Compound, Case, Theory, Remark, Result
"hydroxylated monoclinic HfO2(-111), with 2.3 terminal OH and 2.3 bridging OH per nm²", "band of the skeletal bend at Hf bonded to F and six O (mixed with the skeletal bend at W bonded to five F and two O; Hf-O stretch of OH bonded to two Hf; the 3rd highest in wavenumber of 4 such; 2 modes per cell) at the reacting site after the step O-H* + WF6 → O-WF5* + HF, 1.3 nm² cell", GGA-PBEsol, "not checked against measurements; the product may have lower forms; less sure, as it couples to atoms that were held; rough, from few k-points", sum of the two in-plane components of the infrared intensity per cell 180 km/mol
dissociation of Mo(HF)N* into MoN* and HF* on Mo/N-terminated β-Mo2N(001), -, optB88-vdW//rev-vdW-DF2, the same calculation in rev-vdW-DF2 missed its lab check, E_a from the adsorbed reactant 0.27 eV
interstitial S inside the layer in free-standing monolayer WS2 (2H) under 2% biaxial tension, -, r²SCAN+rVV10+SOC, the same atoms are lower as another defect; such values missed their lab check, charge-state transition level (+/0) referenced to the VBM 0.07 eV; charge-state transition level (+/0) under the CBM 1.36 eV; vacuum-referenced (+1/0) charge transition level -5.72 eV
interstitial H in amorphous In-Ga-Zn oxide (In:Ga:Zn = 2:1:1), mean over sites, HSE06 (relaxed in HSE06), a learned potential made the glass; not checked against measurements; only 8 of 32 sites gave a value; in r2SCAN it would probably ionise first at some sites; a larger cell would probably lower r2SCAN's barrier at most sites, "lowest E_b, metal-bound H → OH, single hop, charge -1 1.15 eV"